Calculated properties

Task: estimate the HSE06 result for Li3SrGaTe4 in P-43m.
Answer: calculated smallest direct gap 1.681 eV